Calculated properties

With r2SCAN+U, we obtain for KNpS₂O₈ (space group P-1, #2) a heat of formation of -2.29 eV per atom. With r2SCAN, we obtain for Ag₆LaSr₂ (space group P6/mmm, #191) a compression modulus of 48 GPa.